[HSE06] Sn3Cu2In in P-6m2: density of states within about 0.2 eV of the Fermi level = 0.405 states/eV per atom
[r2SCAN+rVV10] Fe4Ag5 in I4/mmm: density of states within about 0.2 eV of the Fermi level = 0.452 states/eV per atom, spin polarisation near the Fermi level = -41.21 %, largest spin moment on one atom = 2.941 μB
[PBEsol] Au2GeSSe2 in Imm2: density of states within about 0.2 eV of the Fermi level = 0.417 states/eV per atom
[WC] InRhTe2 in R-3m: density of states within about 0.2 eV of the Fermi level = 0.579 states/eV per atom, mean Fermi velocity = 4.637 10⁵ m/s
[PBEsol] Zr2NS in P63/mmc, on the lattice of Zr2CS: density of states within about 0.2 eV of the Fermi level = 0.407 states/eV per atom
[OFR2] 1T-PdSe2 in P-3m1, -1% uniaxial strain along [0001]: density of states within about 0.2 eV of the Fermi level = 0.402 states/eV per atom, mean Fermi velocity = 5.395 10⁵ m/s, energy relative to the unstrained cell = 0.412 meV/atom, uniaxial stress, positive in tension = -0.493 GPa
[MS0] Sn6SiC in P3m1: density of states within about 0.2 eV of the Fermi level = 0.258 states/eV per atom
[HSEsol] Pt3P2 in P-4m2: density of states within about 0.2 eV of the Fermi level = 0.431 states/eV per atom
[OFR2] CdRu2Al3 in P4/mmm: density of states within about 0.2 eV of the Fermi level = 0.257 states/eV per atom
[r²SCAN] GaAlNSb in Pmc2_1: density of states within about 0.2 eV of the Fermi level = 0.171 states/eV per atom
[HSE06] CaNiSn in P4/nmm, on the lattice of CaNiGe: density of states within about 0.2 eV of the Fermi level = 0.485 states/eV per atom
[HSEsol] Zn3Al in I4/mmm: density of states within about 0.2 eV of the Fermi level = 0.254 states/eV per atom, mean Fermi velocity = 16.43 10⁵ m/s
[r²SCAN] MnFeZn4 in P4/mmm, -0.8% uniaxial strain along [100]: density of states within about 0.2 eV of the Fermi level = 0.467 states/eV per atom, spin polarisation near the Fermi level = -45.11 %, largest spin moment on one atom = 3.862 μB, energy relative to the unstrained cell = 0.455 meV/atom, uniaxial stress, positive in tension = -0.851 GPa
[PBEsol] Cu2NiSiSe2Te2 in C2: density of states within about 0.2 eV of the Fermi level = 0.677 states/eV per atom
[HISS+SOC] Nb5VSn2 in P-4m2: density of states within about 0.2 eV of the Fermi level = 0.973 states/eV per atom
[PBEsol] CrTiSi2C4 in P3m1: density of states within about 0.2 eV of the Fermi level = 0.288 states/eV per atom, spin polarisation near the Fermi level = 10.46 %, shear modulus (Hill average) = 57.83 GPa, Young's modulus (Hill average) = 158.0 GPa, elastic constant C11 = 343.1 GPa, elastic constant C12 = 128.8 GPa
[HSE12s] Pd3Mg in I4/mmm: density of states within about 0.2 eV of the Fermi level = 0.240 states/eV per atom, mean Fermi velocity = 4.958 10⁵ m/s
[PBEsol+SOC] AlRhH6 in R-3m: density of states within about 0.2 eV of the Fermi level = 0.151 states/eV per atom
[PBEsol] In2NAs in P-4m2, -2.4% biaxial strain in the (001) plane: density of states within about 0.2 eV of the Fermi level = 0.241 states/eV per atom, mean Fermi velocity = 3.242 10⁵ m/s, Drude plasma energy (mean over directions) = 1.761 eV, Drude plasma energy (in the basal plane) = 1.914 eV, Drude plasma energy (along c) = 1.406 eV, resistivity times mean free path, ρλ (mean over directions) = 42.29 10⁻¹⁶ Ω m²
[PBEsol] SrLi2Al3 in P6/mmm: density of states within about 0.2 eV of the Fermi level = 0.410 states/eV per atom
[r2SCAN+D3(BJ)] PdCu2 in C2/m, at 4 GPa: density of states within about 0.2 eV of the Fermi level = 0.302 states/eV per atom
[LDA] YBaCuFeO5 in P4mm, +2% uniaxial strain along [001] (remark: not the ground state): density of states within about 0.2 eV of the Fermi level = 0.265 states/eV per atom, spin polarisation near the Fermi level = -25.79 %, largest spin moment on one atom = 3.455 μB
[WC] Co2HfSi2 in I4/mmm, +2% biaxial strain in the (110) plane, other dimensions held: density of states within about 0.2 eV of the Fermi level = 0.527 states/eV per atom
[PBEsol] BaLaZn2Ge2 in P-3m1: density of states within about 0.2 eV of the Fermi level = 0.610 states/eV per atom, shear modulus (Hill average) = 40.97 GPa, Young's modulus (Hill average) = 100.1 GPa, elastic constant C11 = 132.2 GPa, elastic constant C12 = 31.27 GPa, elastic constant C13 = 32.93 GPa